| Formula | Case | Theory | Remark | Estimated residual outward kinetic energy of Si after escape, for a recoil energy of 22.08 eV [eV] | Estimated residual outward kinetic energy of Si after escape, for a recoil energy of 26.02 eV [eV] |
|---|---|---|---|---|---|
| initially bare β-Si3N4(10-10), then modified (2 N replaced by 3 O: 3.0 per nm²) | recoil ejection of Si from the surface, kick along the outward normal to the Si atom, which has 1 Si-N and 3 Si-O bonds to the surface and lies 1.04 Å below the highest atom, 1.32 nm² cell at 0 K | r²SCAN molecular dynamics | not checked against measurements | 0.91 | 5.37 |